Simulation summary

Compound, Space group, System, Functional, Remark, ΔE_sub [eV]
SrCuBi, P63/mmc, "Pd_{Cu}, 1 in 8", HSE06 hybrid DFT, -, -0.76
NaTlO2, P63/mmc, "Pb substituting for Na, 1 in 8", TM, doubtful: it includes the strain energy of another functional's geometry, 1.43
Rb2NbBr2I4, C2/m, "Te_{I} (3-fold site), 1 in 16", SG4, doubtful: it includes the strain energy of another functional's geometry, 0.84
KAg3ZrSe4, P-43m, "S_{Se}, 1 in 16", r2SCAN+D3(BJ)-ATM, -, -0.33
PbS2, Pa-3, "In_{Pb}, 1 in 16", r2SCAN meta-GGA, -, 0.40
A15 V3Ge, Pm-3n, "Rh substituting for Ge, 1 in 8", MACE-MPA-0 (machine-learned potential), -, 0.07
orthorhombic Cu2CdGeS4, -, "Ga_{Ge}, 1 in 4", TM, doubtful: it includes the strain energy of another functional's geometry, -0.54
InS, Pnnm, "Pb_{In}, 1 in 16", HSE06 hybrid DFT, doubtful: it includes the strain energy of another functional's geometry, 1.49
IrPd3Ge2Si2, Pm, "Sn_{Ge} (site 1 of 2), 1 in 8", HSE06 hybrid DFT, doubtful: it includes the strain energy of another functional's geometry, 0.30
Ta8Ag, I4/mmm, "Cd_{Ag}, 1 in 5", DFT (PBEsol), -, 0.12
Ag2CO3, P21/m, "Pt substituting for Ag, 1 in 12", r2SCAN meta-GGA, -, 1.34
ZrSiC2, P3m1, "Ta_{Zr}, 1 in 9", HSE06 hybrid DFT, doubtful: it includes the strain energy of another functional's geometry, 0.66
La3TiSb5, P63/mcm, "Mg_{Ti}, 1 in 4", SevenNet-l3i5 (machine-learned potential), -, 0.99
BaGaAl, P4/nmm, "Hg_{Ga}, 1 in 8", SG4, -, 0.20
tetragonal AgInS2, -, "Cu_{Ag}, 1 in 8", r2SCAN+D3(BJ), -, -0.13
Pd3In7, Im-3m, "Mg substituting for Pd, 1 in 12", optPBE-vdW, doubtful: it includes the strain energy of another functional's geometry, 1.43